First-principles data

- TiVInC in P-3m1: r2SCAN volume 14.2 Å³/atom